Computed values

PET-MAD-S 1.6 (machine-learned potential) predicts that triclinic La8SiGeP4Se2 (P-1) has a compression modulus of 63 GPa.
MACE-MPA-0 (machine-learned potential) gives monoclinic Zn8PdCa3 (C2/m) a compression modulus of 54 GPa.
MACE-MPA-0 (machine-learned potential) predicts that hexagonal IrLa6Te2 (P-62m) has a compression modulus of 56 GPa.
PET-OMat-S (machine-learned potential) gives monoclinic Al3Ga2AsSb4 (Cm) a compression modulus of 49 GPa.
r²SCAN predicts that monoclinic In2BaP2 (C2/m) has a compression modulus of 53 GPa.
GGA-PBEsol predicts that MgLaIr2Ge2 (P-3m1) has a compression modulus of 126 GPa.
GGA-PBEsol predicts that Fr2ScAgCl6 (Fm-3m) has a compression modulus of 32 GPa.
PET-MAD-S 1.6 (machine-learned potential) gives tetragonal SnGaAg2Ba (P4/nmm) a compression modulus of 53 GPa.